Simulation summary

Ta₃ZrLaO₁₁ (C2) by r²SCAN -> spin-orbit-corrected cohesive energy E_coh 7.34 eV atom⁻¹
ordered Rb₀.₅K₁.₅OsO₃ (P-3) by r²SCAN -> spin-orbit-corrected cohesive energy E_coh 4.42 eV atom⁻¹
Hf₆CoCl₁₅ (Im-3m) by r²SCAN -> spin-orbit-corrected cohesive energy E_coh 4.65 eV atom⁻¹
NaAlTaP₃O₁₂ (R3c) by r²SCAN -> spin-orbit-corrected cohesive energy E_coh 5.87 eV atom⁻¹